Computed values

| formula | space group | theory | result |
|---|---|---|---|
| rhombohedral Y3GaAlSb5 | R3m | r2SCAN | hole effective mass m_h* harmonically averaged over directions 0.178 m_e |
| Cs2RhClBr5 | I4mm | r2SCAN | bulk modulus B 12 GPa |